reduced-density amorphous InGaZnO4 (ρ = 5.53 g cm⁻³), O atom (bonded to 2 In and 2 Zn; 2.86 Å from the defect) at interstitial H (charge -1; as H on metal; nearest metals In at 1.9 Å, In at 2.0 Å, Zn at 2.2 Å, Ga at 3.2 Å and Zn at 3.3 Å) by LAK on r2SCAN geometries (remark: such values missed their lab check; a learned potential made the glass; usually not the lowest form at this charge) => nuclear quadrupole coupling constant C_Q of ¹⁷O 2.00 MHz
amorphous SiO2, one Ar atom, at one cell's bottleneck, in a ring of 9 Si and 9 O atoms, centred 2.18 Å from the nearest atom of the undisturbed glass, closest contact Ar to O 2.61 Å, at the transition state by r2SCAN+rVV10 (remark: a learned potential made the glass) => highest harmonic vibrational wavenumber of the guest in the rigid glass 270 cm⁻¹, harmonic vibrational frequency of the guest's 2nd highest mode with the glass atoms frozen 120 cm⁻¹